First-principles data

Calculations on the reaction GeH2(g) + H* → GeH3* (insertion in a surface bond) at a surface Si atom on H-covered Si(110) (1.25 nm² cell) with r²SCAN+rVV10 yield an interatomic distance of the newly created Ge-Si bond in the reaction product of 2.40 Å and an interatomic distance of the newly created Ge-H bond in the reaction product of 1.52 Å.